| Formula | Symmetry | System | Method | Remark | Result |
|---|---|---|---|---|---|
| molybdenum disilicide | I4/mmm | Mo-site Al at a (110) planar stacking fault (SF), one half-crystal displaced by 1/4[1-11] relative to the other | DFT (r2SCAN) | - | Q_Bader(Al), site nearest the fault plane 2.26 e; nearest-neighbor distance of Al on the site nearest the fault plane 2.567 Å; Bader charge of Al far from the fault 2.09 e; shortest interatomic distance to Al at a site far from the fault 2.631 Å; V_rel (far from the fault) 3.0 Å3 |
| InGaZnO4 in a low-density amorphous state at 5.24 g/cm³ | - | Zn atom (bonded to 3 O; to 4 O without the defect; 2.76 Å from the defect) at an O vacancy (charge +2; the missing O was bonded to 1 Ga and 3 Zn; nearest metals Zn at 1.8 Å, Ga at 2.0 Å, Zn at 2.8 Å, Zn at 2.8 Å and In at 3.5 Å) | DFT (r2SCAN) | such values missed their lab check; a learned potential made the glass; includes a lasting rearrangement of the glass | zinc-67 quadrupolar coupling C_Q 58.0 MHz; ηQ 0.17 |